[HSE03] IrIn [C2/m], (010) surface, 8.9 Å film (remark: doubtful: it includes the strain energy of another functional's geometry): surface energy per unit area = 1.33 J/m2
[PBEsol] orthorhombic Zr2PtSi2Ge [Pmn2_1], (100) slab, t_film = 8.1 Å: surface energy per unit area = 1.74 J/m2
[r2SCAN] tetragonal V5GaGe2 [I4/mcm], (101) slab, t_film = 6.4 Å: surface energy per unit area = 2.18 J/m2
[PBEsol] hexagonal MgGdAg [P-62m], (10-10) slab, t_film = 13.2 Å (remark: not the ground state): surface energy per unit area = 1.16 J/m2